DFT results

| compound | space group | case | method | remark | net magnetic moment μ [μB/atom] |
|---|---|---|---|---|---|
| Mn3Zn2Al | P4/mmm | (110) surface, 3.9 Å film | AM05 | - | 1.82 |
| SrMnO3 | P63/mmc | - | DFT-r2SCAN | not the ground state | 0.60 |
| tetragonal K<sub>4</sub>Na<sub>2</sub>MnCl<sub>8</sub> | I4/mmm | - | DFT-PBEsol | - | 0.33 |
| La2FeAlO6 | R-3 | (11-20) surface, 5.5 Å film | DFT-PBE | not the ground state | 0.50 |
| (0001) trigonal Cr<sub>2</sub>CN surface | P-3m1 | 8.1 Å thick film | DFT-PBEsol | - | 0.00 |
| monoclinic MnP<sub>2</sub>SnS<sub>6</sub> | C2 | 2D sheet, 1 monolayer | r2SCAN+rVV10 | - | 0.50 |
| RhCoCuNi | Pmm2 | - | DFT-PBEsol | - | 0.82 |
| RuFeCl6 | R3 | - | DFT (LDA) | - | 0.75 |
| (111) α-Fe surface | - | 5.7 Å thick film | DFT-PBEsol | - | 2.67 |
| L10 NiFe | P4/mmm | (110) surface, 14.0 Å film | DFT-PBEsol | - | 1.63 |
| (100) tetragonal LaMnSi surface | P4/nmm | 8.0 Å thick film | AM05 | - | 0.34 |
| monoclinic FePt<sub>2</sub>Ag | C2/m | - | DFT-r2SCAN | - | 1.05 |